Calculated properties

Q: What does PBEsol give for Si incorporated on the Ga sublattice in ordered In0.5Ga0.5BAs2 (P1) (1 in 4)?
A: The theoretical E_LUMO − E_HOMO is 0.000 eV.

Task: estimate the HSE06 result for NaCl-type tin selenide (remark: doubtful: the k-points may have missed a band edge, or a crossing of bands).
Answer: theoretical E_LUMO − E_HOMO 0.069 eV

Task: estimate the LDA result for W incorporated on the Ta sublattice (next to 4 As and 2 P) in Ta3Nb3AsP5 (P1) (1 in 12).
Answer: theoretical E_LUMO − E_HOMO 0.000 eV

Task: estimate the LDA result for Sn incorporated on the Si sublattice in Ge5Si (P-6m2) (1 in 8).
Answer: theoretical E_LUMO − E_HOMO 0.000 eV

Q: What does DD-RSH-CAM give for a neutral missing Cl atom in ZrSHCl (R3m) (28-atom cell)?
A: The theoretical E_LUMO − E_HOMO is 1.131 eV, the total spin magnetic moment of the cell is 1 Bohr magnetons and the maximum site-projected spin moment is 0.139 Bohr magnetons.

Q: What does HSE06+D3(BJ) give for As incorporated on the Se sublattice in TiPt2S5Se (P3m1) (1 in 4)?
A: The theoretical E_LUMO − E_HOMO is 0.000 eV.

Task: estimate the PBEsol result for a neutral missing Ni atom in ScNiAlO4 (Imma) (28-atom cell) (remark: not the ground state).
Answer: theoretical E_LUMO − E_HOMO 0.000 eV

Task: estimate the optB88-vdW result for P incorporated on the S sublattice (next to 3 Cd and 1 Zn) in ordered Cd0.5Hg0.25Zn0.25S (Pm) (25% P).
Answer: theoretical E_LUMO − E_HOMO 0.000 eV